Simulation summary

compound; symmetry; method; ΔHf [eV atom⁻¹]
cubic IrCu6Ga; Fm-3m, no. 225; DFT (r2SCAN); -0.01
tetragonal Os2Al2Si; I4/mmm, no. 139; DFT (r2SCAN); -0.46
cubic RbSrPd4; F-43m, no. 216; DFT (LDA); -0.33
cubic NaTl2YF6; Fm-3m, no. 225; DFT (r2SCAN); -3.12
BaIr2SiP; I4mm; DFT (r2SCAN); -0.96
Cu7Sn2S8; Pm; DFT (r2SCAN); -0.36
P-copper tungsten sulfide; -; r2SCAN+rVV10; -0.51
defect chalcopyrite CdAl2Te4; -; DFT (r2SCAN); -0.59